Computed values

According to r²SCAN+rVV10, the ligand transfer F* + BCl3 → Cl* + BFCl2, which hands Cl to a top Hf atom (originally bonded to 5 F and 3 O; already with 1 Cl in place of as many F) on fluorinated (-111)-oriented slab of monoclinic HfO2 with 18.3 × 10¹⁴ fluorine atoms per cm² (simulation cell with a 1.31 nm² cross-section parallel to the surface) (remark: a surface atom is also pulled from its site; the starting surface has a lower form; the surface is metastable, as it has a lower form) has a length of the new Cl-Hf bond in the product of 2.29 Å.

At the r²SCAN+rVV10 level, the ligand transfer F* + SiHCl(CH3)2 → Cl* + SiHF(CH3)2, which hands Cl to the added Hf atom (originally bonded to 6 F) on (100) HfF4 with one additional HfF4 unit (simulation cell with a 1.52 nm² cross-section parallel to the surface) shows a length of the new Cl-Hf bond in the product of 2.33 Å.